Simulation summary

DD-PBE0 on HSE06 geometries run on diamond cubic Si, Mo(Si), charge -1, spin 1/2, about D2d symmetry, nucleus: Si with 4 Si at 2.35 to 2.36 Å, 3.87 Å from the atom with the most spin, mean of 4 alike finished: integrated spin magnetization in the atom's Voronoi volume = 0.017 electrons
r²SCAN on HSE06 geometries run on 4H-CSi, Mg(Si)–Va(C), 4H polytype, charge +1, spin 1/2, on the hexagonal site of Si and the quasi-cubic site of C, about C1 symmetry, nucleus: Si with 4 C at 1.86 to 1.89 Å, 1.86 Å from the atom with the most spin finished: integrated spin magnetization in the atom's Voronoi volume = -0.001 electrons